Simulation summary

When an In atom (bonded to 6 O at 2.06 to 2.34 Å) in In2O3 in the amorphous phase (defect-free, melt-quenched sample 3) is calculated with LAK on r2SCAN geometries (remark: such values missed their lab check, which had only other elements; a learned potential made the glass), the ¹¹⁵In C_Q is 201 MHz.
We ran RPBE//rev-vdW-DF2 on the dissociation of adsorbed CH3CHCH2 into adsorbed CH2CHCH2 and H on Co/Si-terminated CoSi(100) at a preadsorbed Si coverage of 15.4 nm⁻² (surface cell area 1.17 nm²) (remark: the barrier may be too high, as the path starts above the reactants' lowest state; the surface itself rearranges; the layer rearranges into a higher form than its reference, and a lower one may exist) and found that its E_TS relative to the gas-phase reactant is 0.62 eV and its TS energy shift, covered minus clean surface, gas-referenced is 0.35 eV.
When Mg_{Si} in Si (charge 0, spin 1, about C3v symmetry, nucleus: Si with 4 Si at 2.34 to 2.36 Å, 5.78 Å from the atom with the most spin, mean of 3 alike) is calculated with r2SCAN on HSE06 geometries (remark: the isotropic part lacks core polarization), the isotropic part of the ²⁹Si hyperfine tensor is -2.01 MHz and the b(²⁹Si) (A∥ = a + 2b) is -0.60 MHz.
When a van der Waals stack of two oppositely oriented HfS2 monolayers in the AbC AcB arrangement (ε_xx = ε_yy = -2%, atomic planes listed from the bottom, A/B/C for anions and a/b/c for cations) is calculated with optB86b-vdW (remark: not checked against measurements), the computed bandgap energy is 0.84 eV.